With a mean-field microkinetic model on optB88-vdW//rev-vdW-DF2 (worse than guessing on published processes), we obtain for thermal-mode ALD Mo on Mo(110) (precursor: MoCl₄, co-reactant: B₂H₆) (doses: 10 Pa for 2 s then 100 Pa for 10 s, with 5 s purges) (remark: this model missed its lab check; self-limited growth) a net growth per cycle (GPC) of Mo at 300 °C of 19 atoms/nm² and a net growth per cycle (GPC) of Mo at 400 °C of 19 atoms/nm².